DFT results

PBEsol run on ThPd2Ge2 [I4/mmm] finished: volume per atom = 18 Å^3/atom
PET-OMat-S+D3(BJ) (machine-learned potential) run on K2PtC2 [P-3m1], (0001) plane strained biaxially by +2% finished: volume per atom = 24 Å^3/atom